DFT results

According to r2SCAN, Ca2WO5 (space group C2) has an avg. distance from Ca to its 5 NNs of 2.322 angstrom.
At the r2SCAN level, CaMgNbN₃ (space group C2) shows an avg. distance from Ca to its 5 NNs of 2.316 angstrom and an avg. distance from Mg to its 5 NNs of 2.301 angstrom.